Computed values

Cs2MgPbTe4 in I-42m, tetragonal was studied in r2SCAN, where its energy of formation equals -0.88 eV/atom.

Within HSE06, Ti2ZnPb in P4/mmm is found to have an energy of formation of -0.12 eV/atom.

Ca3Cd2Cu2As4 in P-3m1, trigonal (-0.75% biaxial strain in the (11-20) plane) was studied in HSE06, where its theoretical smallest direct gap equals 0.967 eV, its energy relative to the unstrained cell equals 0.930 meV/atom and its mean in-plane stress, positive in tension equals -0.923 GPa.

Within r2SCAN+D3(BJ)-ATM, Sr3CaSn2O8 in Pm, monoclinic is found to have an energy of formation of -2.69 eV/atom.

Sc5Co4Cu in P4/mmm was studied in rev-vdW-DF2 (remark: doubtful: it includes the strain energy of another functional's geometry), where its energy of formation equals -0.39 eV/atom.

Rb2MgGeTe4 in I-42m (+1.6% biaxial strain in the (100) plane, other dimensions held) was studied in HSE06, where its theoretical band gap equals 1.66 eV.

TiN in P-62m, hexagonal was studied in GFN1-xTB (tight binding), where its lowest optical phonon at the zone centre (negative if imaginary) equals 157.3 cm⁻¹.

Within r2SCAN+D3(BJ)-ATM, Rb2Li2MgZnSe4 in C222, orthorhombic is found to have a mean electronic relative permittivity of 4.233 and a long-wavelength refractive index (mean over directions) of 2.057.

Within HISS, Fe2Pt in Cmmm (remark: doubtful: it relaxed to a cell whose proportions differ from the given one's by over 8%) is found to have a theoretical band gap of 0.00 eV.

K2CdSnCl6 in R-3, rhombohedral was studied in PBEsol, where its volume equals 28.8 Å³/atom.

C54-TiSi2 (-2.4% uniaxial strain along [100]) was studied in PBEsol, where its density of states within about 0.2 eV of the Fermi level equals 0.369 states/eV per atom, its energy relative to the unstrained cell equals 8.193 meV/atom and its uniaxial stress, positive in tension equals -8.253 GPa.

Within PET-OMat-S (machine-learned potential), RuCu3Ni2 in P3m1 is found to have an elastic constant C44 of 55.87 GPa, a Poisson's ratio (Hill average) of 0.333, a longitudinal speed of sound in a polycrystal of 5.371 km/s, a transverse speed of sound in a polycrystal of 2.688 km/s and an elastic Debye temperature of 392.5 K.

K2TeO4 in I4/mmm, tetragonal was studied in PBEsol, where its lowest optical phonon at the zone centre (negative if imaginary) equals 128.2 cm⁻¹, its mean electronic relative permittivity equals 3.590 and its long-wavelength refractive index (mean over directions) equals 1.895.

Within PBEsol, Co3CuAl2 in P4mm, tetragonal (+3% biaxial strain in the (001) plane) is found to have a density of states within about 0.2 eV of the Fermi level of 0.745 states/eV per atom, a spin polarisation near the Fermi level of -33.49 %, a largest spin moment on one atom of 1.415 μB, an energy relative to the unstrained cell of 9.567 meV/atom and a mean in-plane stress, positive in tension of 4.337 GPa.

Mg2AgGaTe4 in I-42m, tetragonal (+4.5% uniaxial strain along [001]) was studied in HISS, where its theoretical band gap equals 2.49 eV.

Within LDA, Cs6OPo2 in P-3m1, trigonal is found to have a theoretical band gap of 1.20 eV.